First-principles data

| crystal | symmetry | case | method | residual (zero-temperature) resistivity [μΩ·cm] | specific residual resistivity of the defects ρ_0/c [μΩ cm per % of sites] |
|---|---|---|---|---|---|
| Cu-Al compound CuAl2 | I4/mcm | Hf randomly substituted for Al, 11.9 per 100 lattice sites, or 18% of the Al sites, atoms at rest, averaged over directions | r2SCAN + Kubo-Greenwood on PBEsol geometries | 102 | 8.6 |